Simulation summary

formula, symmetry, theory, remark, transverse sound velocity v_t of the polycrystalline aggregate [km s⁻¹], Θ_D (elastic) [K]
CaZnP, C2/m, HSE12s, -, 3.108, 369.7
PtRh2Ga, Cmmm, GGA-PBEsol, -, 2.818, 389.5
Sn5Ge4Si3, Cm, GGA-PBEsol, -, 2.427, 269.4
Ti3TaNb2W3Al3, Imm2, HSE, -, 2.824, 371.5
Ba3Eu3Ca2Mg4, I4/mmm, MACE-MPA-0 (machine-learned potential), not the ground state, 1.620, 155.7
Si2SO3, C2, PET-OMAD-S (machine-learned potential), -, 3.517, 448.8
Co2P2SeS, P2_1, LDA+U, -, 4.681, 651.5
La2YLuO6, P-6m2, GGA-PBEsol, -, 2.675, 330.0